DFT results

Formula, Space group, Case, Method, Remark, Result, measured
NbPbTa2, No. 129, -, r²SCAN+rVV10, -, volume 20.8 Å³/atom, -
CaHg2O4Sr, No. 166, -, r2SCAN, -, electronic permittivity by r2SCAN 3.74, -
tantalum oxide dichloride, No. 12, -, r²SCAN+rVV10, -, energy of formation -2.16 eV/atom, TaOCl2 (phase not stated): formation enthalpy -188 kcal/mol (298 K)
"osmium with successive overlayers of Co2, Re1 and Ag1 (strain +0.5%)", -, -, spin-polarised PBEsol, -, work function 4.77 eV; cap's work of separation 6.67 J/m², -
CuPSiZr, No. 129, (001)-oriented surface, r2SCAN, "on the P side of (001), nearest to P", barrier to splitting gaseous NH3 in r2SCAN 0.51 eV; barrier to splitting adsorbed NH3 in r2SCAN 1.18 eV; transition-state energy for splitting NH3 in r2SCAN 0.51 eV; energy of NH3's fragments side by side in r2SCAN -0.49 eV, -
In4TiGe3O14, P21, -, r2SCAN, -, binding energy of a hydrogen-like donor 6.77 meV; orbital radius of a hydrogen-like donor 37.2 Å; static permittivity that screens a point charge 28.9, -
AlN doped to 10^16 cm⁻³ with magnesium and grown at 1100 °C with the anion chemical potential a fraction 1 of the way from the anion-poor to the anion-rich limit, -, -, HSE (33% exact exchange), -, acceptor level 0.908 eV, -
CMgNi3, No. 221, compare: mixture, RPBE against the same mixture, -, energy in RPBE above the mixture of its competing phases 64 meV per atom, -
silver hydride, No. 216, -, r²SCAN+rVV10, -, net moment 0.00 μB/atom, -
complex of one Y impurity and an adjacent vacancy (CN = 4 vacant site) in polar-phase HfO2 with Δμ(O) = −4.15 eV, -, -, "VASP (PBEsol, Makov-Payne)", -, depth of the first electron 1.68 eV; relaxation energy of the first electron 1.15 eV, -
H2N–Si(O)–O–Si–CN dimers at +0.5% strain, -, -, PBE, -, strain and crowding energy 0.51 eV per dimer; ionisation energy 5.57 eV, -
Ba center in Al4Ga26In6N36, -, -, "HSE06 configuration-coordinate curves (equal parabolas), with PBE+U band edges corrected to HSE06", -, barrier to hole capture 0.252 eV, -
Sr in 10 nm of Ga18In18N36, -, -, HSE06 with charge correction, -, level above the valence edge 0.8215 eV, -
Cu3Sm2Sn6, No. 107, -, r2SCAN, -, energy of formation -0.38 eV/atom, -
GaAs doped to 10^20.35 cm⁻³ with beryllium and grown at 900 °C with the anion chemical potential a fraction 0.5 of the way from the anion-poor to the anion-rich limit, -, -, VASP (PBEsol with hybrid band edges), "in holes, at the solubility limit", log10 of the doping limit per cm³ 20.10, -
ThTl3, No. 221, -, r2SCAN, -, volume 27.7 Å³/atom, -
Ba4Cd2Pd11, No. 12, (001)-oriented surface, r2SCAN, -, work function 1.58 eV, -
Pd2Th, No. 139, "(001)-oriented surface, sites: 1", "RPA, on RPBE's structures", -, adsorption energy of H in the RPA -0.42 eV; adsorption energy of CO in the RPA -0.28 eV; adsorption energy of H less that of CO in the RPA -0.13 eV, -
F3InSn, No. 147, "(0001)-oriented surface, against: Si", band alignment in G0W0 (on r²SCAN's bands), -, ionisation energy by G0W0 6.73 eV; electron affinity by G0W0 2.43 eV; barrier for electrons from silicon by G0W0 at the most stable face 2.19 eV; barrier for holes from silicon by G0W0 at the most stable face 0.79 eV; limiting barrier from silicon by G0W0 0.79 eV, -
"InP: the InP(110) surface with 2 O, 1 Si and 2 H added, structure f26835", -, -, r2SCAN, -, energy from the start -0.80 eV, -
system (HF)2(HBr)(NH2F), -, -, B3LYP-D3(BJ), -, largest H-F stretch 7.21 pm, -
CdI2-type germanium diiodide, -, (0001)-oriented surface, "HSE06, with the vacuum from r²SCAN+rVV10", -, ionisation energy by HSE06 5.93 eV; electron affinity by HSE06 at the most stable face 3.43 eV, -
GeVZr, No. 129, -, PBE, -, energy of formation -0.68 eV/atom, -
"GaAs, doped with 10^18.5 cm⁻³ Zn, grown at 800 °C with anion share 0", -, -, VASP (PBEsol), -, log10 of the holes per cm³ 18.50; acceptor level 0.0212 eV; supersaturation -0.600 eV, -